1. tetragonal LiInSn2(1 1 2) surface [P4/mmm]: r2SCAN surface energy 0.41 J/m²
2. rhombohedral RbB2AsO6(10-17) surface [R-3]: r2SCAN surface energy 0.65 J/m²
3. hexagonal Hf2InP(10-12) surface [P6_3/mmc]: r2SCAN surface energy 1.49 J/m²
4. defect chalcopyrite mercury gallium selenide(1 0 1) surface: r2SCAN+rVV10 surface energy 0.52 J/m²
5. Ta5C4SCl [P3m1], (0001) surface: PBEsol surface energy 0.05 J/m²
6. orthorhombic IrSiP(0 1 0) surface [Pmn2_1]: r2SCAN surface energy 1.43 J/m²
7. rhombohedral AgGaAl2(01-12) surface [R-3m]: r2SCAN+rVV10 surface energy 1.01 J/m²
8. tetragonal ScCuAl4(1 0 0) surface [P4/mmm]: r2SCAN surface energy 1.39 J/m²
9. orthorhombic SrZn2Sb2(0 1 1) surface [Pnma]: r2SCAN+rVV10 surface energy 0.65 J/m²
10. tetragonal BeAl2SiN4(1 1 0) surface [I-4]: r2SCAN (remark: may be polar) surface energy 2.92 J/m²
11. TlGaSi2O6 [P1], (100) surface: r2SCAN (remark: may be polar) surface energy 0.97 J/m²
12. CdZnSb3As [P41], (110) surface: r2SCAN surface energy 0.48 J/m²
13. MgGaSbSe [Pmn21], (010) surface: r2SCAN+rVV10 surface energy 0.53 J/m²
14. hexagonal Mn3Co3GeSiP(20-21) surface [P-6]: r2SCAN surface energy 1.74 J/m²
15. orthorhombic Zn4Te3S(1 1 0) surface [Pmn2_1]: r2SCAN surface energy 0.29 J/m²
16. monoclinic BaW6Br3Cl11(0 0 1) surface [P2_1]: r2SCAN surface energy 0.11 J/m²